First-principles data

bixbyite indium sesquioxide, Mo_In, charge +1, spin 1, on the In site with 6 O at a mean 2.19 Å, about C2 symmetry, nucleus: In with 6 O at 2.13 to 2.26 Å, 3.38 Å from the atom with the most spin, mean of 2 alike
functional: PBEsol on HSE06 geometries
quadrupole coupling eQVzz/h of ¹¹⁵In: 114 MHz
net spin on the atom (in its Voronoi cell): 0.013 electrons

gas-phase ligand exchange Rh(EtCp)(CO)2 + Al(CH3)3 → Rh(CH3)(CO)2 + Al(EtCp)(CH3)2
functional: transition-state theory with Eckart tunneling on PBE0-D3(BJ)//ωB97X-D3(BJ)
remark: not checked against measurements; one step's saddle wasn't found in DFT
log10 of the rate constant in cm³ molecule⁻¹ s⁻¹ (100 °C, high-pressure limit): -29.5
log10 of the rate constant in cm³ molecule⁻¹ s⁻¹ (200 °C, high-pressure limit): -25.5
log10 of the rate constant in cm³ molecule⁻¹ s⁻¹ (300 °C, high-pressure limit): -23.6
log10 of the rate constant in cm³ molecule⁻¹ s⁻¹ (400 °C, high-pressure limit): -22.3

H-precovered InN(0001), reaction NH3(g) + H* → NH2* + H2(g) (exchange with a surface group; the molecule's H atom bonds to the surface group's H atom, and the rest of the molecule stays on the surface) at a surface In atom, H on three top atoms in four, 1.30 nm² cell
functional: r²SCAN+rVV10
remark: the saddle covers only a later part of the step; the saddle may be that of another motion
H-H distance at the transition state (a bond that the reaction forms): 0.77 Å
N-H distance at the transition state (a bond that the reaction breaks): 2.27 Å
In-H distance at the transition state (a bond that the reaction breaks): 4.28 Å
lower bound on the transition state's imaginary frequency: 78 cm-1

V_O–N complex near the a-HfO2/a-SiO2 interface, model 2, 0.3 Å into the amorphous HfO2 from interface 1
functional: DFT (r2SCAN)
remark: one site in one model; a metastable level in HSE06; the passivant doesn't stay bonded at the defect; a nearby site is lower; a lower state of another sort isn't counted; includes a wider rearrangement of the stack; its depth differs with its charge; the same calculation in HSE06 missed its lab check
transition level above valence band of amorphous HfO2 (+4/+3): 1.01 eV